Computed values

Q: What does DFT (r2SCAN) give for the (110) surface plane of Cu3Ag (Imma) (d_slab = 7.9 Å)?
A: The surface formation energy is 1.5 J/m2.

Q: What does PET-OMat-S (machine-learned potential) give for the (001) surface plane of MnCu4Se4 (I-42m) (d_slab = 11.1 Å)?
A: The surface formation energy is 0.5 J/m2.

Q: What does DFT (r2SCAN) give for the (001) surface plane of Pd2Mg (Pnma) (d_slab = 16.2 Å)?
A: The surface formation energy is 1.5 J/m2.

Task: estimate the hybrid DFT (HSE06) result for the (001) surface plane of AlCu5Ni6 (Immm) (d_slab = 10.7 Å) (remark: doubtful: it includes the strain energy of another functional's geometry).
Answer: surface formation energy 1.8 J/m2

Q: What does MS-PBEl give for the (11-20) surface of CuPbF6 (R-3) (10.8 Å film) (remark: doubtful: it includes the strain energy of another functional's geometry)?
A: The surface formation energy is 0.4 J/m2.

Task: estimate the DFT (PBEsol) result for the (110) surface plane of Al3CuPd4 (P4/mmm) (d_slab = 8.6 Å).
Answer: surface formation energy 1.5 J/m2

Task: estimate the DFT-LDA result for the (001) surface of CaTiF6 (Fm-3m) (12.3 Å film) (remark: doubtful: it includes the strain energy of another functional's geometry).
Answer: surface formation energy 0.4 J/m2

Task: estimate the PET-OMat-S+D3(BJ) (machine-learned potential) result for the (110) surface plane of Cu2SiSeTe2 (Cmc2_1) (d_slab = 12.1 Å).
Answer: surface formation energy 0.4 J/m2

Task: estimate the SG4 result for the (100) surface of HfTi2Ga2 (P4/mbm) (10.8 Å film) (remark: doubtful: it includes the strain energy of another functional's geometry).
Answer: surface formation energy 2.3 J/m2

Task: estimate the DFT (PBEsol) result for the (100) surface plane of PtRh4 (I4/m) (d_slab = 9.0 Å).
Answer: surface formation energy 2.8 J/m2

Q: What does hybrid DFT (HSE06) give for the (110) surface plane of Mo2Ta (P4/mmm) (d_slab = 9.0 Å) (remark: doubtful: it includes the strain energy of another functional's geometry)?
A: The surface formation energy is 3.1 J/m2.

Q: What does DFT (PBEsol) give for the (100) surface plane of CuKFCl2 (I4/mcm) (d_slab = 10.5 Å)?
A: The surface formation energy is 0.2 J/m2.

Q: What does DFT (r2SCAN) give for the (100) surface plane of GaPd2BaSb (P4/nmm) (d_slab = 6.9 Å)?
A: The surface formation energy is 0.8 J/m2.

Q: What does PET-MAD-S 1.6 (machine-learned potential) give for the (0001) surface of Cu3Zn (P63/mmc) (8.4 Å film)?
A: The surface formation energy is 1.5 J/m2.

Q: What does hybrid DFT (HSE06) give for the (001) surface of Pb4S3Se (P21/m) (11.9 Å film)?
A: The surface formation energy is 0.1 J/m2.

Q: What does DFT-LDA give for the (110) surface plane of ZrMgN2 (I4_1/amd) (d_slab = 4.7 Å) (remark: doubtful: it includes the strain energy of another functional's geometry)?
A: The surface formation energy is 3.1 J/m2.

Q: What does DFT (PBEsol) give for the (010) surface of GeS2 (Fdd2) (20.7 Å film)?
A: The surface formation energy is 0.3 J/m2.

Q: What does DFT (r2SCAN) give for the (100) surface plane of Cu3Au (I4/mmm) (d_slab = 5.6 Å)?
A: The surface formation energy is 1.5 J/m2.

Q: What does rev-vdW-DF2 give for the (111) surface plane of PdRb2F6 (Fm-3m) (d_slab = 14.8 Å) (remark: doubtful: it includes the strain energy of another functional's geometry)?
A: The surface formation energy is 0.2 J/m2.

Task: estimate the r²SCAN+SOC result for the (100) surface plane of GaFrP (Immm) (d_slab = 3.9 Å) (remark: doubtful: it includes the strain energy of another functional's geometry).
Answer: surface formation energy 0.5 J/m2

Q: What does DFT-LDA give for the (001) surface plane of PbLiCsSe2 (C2/m) (d_slab = 9.8 Å) (remark: doubtful: it includes the strain energy of another functional's geometry)?
A: The surface formation energy is 0.2 J/m2.

Task: estimate the r²SCAN+rVV10 result for the (110) surface plane of NiCo3Mn4 (P4/mmm) (d_slab = 8.0 Å) (remark: doubtful: it includes the strain energy of another functional's geometry).
Answer: surface formation energy 2.7 J/m2

Task: estimate the PET-MAD-S 1.6 (machine-learned potential) result for the (11-20) surface plane of PdSrTe (P-6m2) (d_slab = 9.2 Å).
Answer: surface formation energy 0.8 J/m2

Task: estimate the DFT (PBEsol) result for the (11-20) surface of Hf3O (P6322) (13.8 Å film).
Answer: surface formation energy 2.6 J/m2

Task: estimate the hybrid DFT (HSE06) result for the (010) surface plane of AlAg2 (Cm) (d_slab = 5.8 Å) (remark: doubtful: it includes the strain energy of another functional's geometry).
Answer: surface formation energy 0.9 J/m2

Task: estimate the r²SCAN+D3(BJ)+SOC result for the (010) surface of Cu2HgSiSSe3 (Cm) (12.0 Å film) (remark: doubtful: it includes the strain energy of another functional's geometry).
Answer: surface formation energy 0.6 J/m2

Q: What does PET-MAD-S 1.6 (machine-learned potential) give for the (010) surface plane of AlIn2 (Fddd) (d_slab = 9.7 Å)?
A: The surface formation energy is 0.5 J/m2.

Task: estimate the DFT (r2SCAN) result for the (010) surface of SrAuBiSe3 (P21/m) (12.2 Å film).
Answer: surface formation energy 0.3 J/m2

Q: What does DFT (PBEsol) give for the (11-20) surface plane of LuNaPo2 (R-3m) (d_slab = 8.8 Å)?
A: The surface formation energy is 0.5 J/m2.

Task: estimate the MS2 result for the (010) surface of MgCdS2 (Pmmn) (10.6 Å film) (remark: doubtful: it includes the strain energy of another functional's geometry).
Answer: surface formation energy 0.4 J/m2

Task: estimate the DFT (PBEsol) result for the (100) surface plane of Al2PdZr2 (P4/mbm) (d_slab = 19.4 Å).
Answer: surface formation energy 2.0 J/m2

Task: estimate the r²SCAN+SOC result for the (11-20) surface plane of AgAuMgBa (R3m) (d_slab = 4.7 Å) (remark: doubtful: it includes the strain energy of another functional's geometry).
Answer: surface formation energy 0.7 J/m2